Simulation summary

## CoCuTe4 (P21/c), (001) surface, 6.3 Å film
MACE-MPA-0 (machine-learned potential) results
surface energy per unit area: 0.23 J m⁻²

## alpha-LiAlO2 (R-3m), (11-20) surface, 4.2 Å film
PBEsol+D3(BJ) results
remark: doubtful: it includes the strain energy of another functional's geometry
surface energy per unit area: 3.01 J m⁻²

## tetragonal GeAs(100), 5.6 Å thick film
DFT-r2SCAN results
remark: doubtful: it includes the strain energy of another functional's geometry
surface energy per unit area: 0.64 J m⁻²

## TiPtSi(010) (Pnma), 3.8 Å thick film
r²SCAN+SOC results
remark: doubtful: it includes the strain energy of another functional's geometry
surface energy per unit area: 2.25 J m⁻²

## GaAlS3(010) (Cc), 6.4 Å thick film
PET-MAD-S 1.6 (machine-learned potential) results
surface energy per unit area: 0.50 J m⁻²

## CaCdAsBr(11-20) (P-6m2), 7.2 Å thick film
PBE+D3(BJ) results
surface energy per unit area: 0.24 J m⁻²

## CuIn2PS2 (I-4m2), (100) surface, 8.0 Å film
DFT-PBEsol results
surface energy per unit area: 0.56 J m⁻²

## zinc-blende GaP(110), 15.4 Å thick film
DFT-PBEsol results
surface energy per unit area: 0.89 J m⁻²
experiment: surface energy 1.9 J/m² (zinc-blende, (110) face)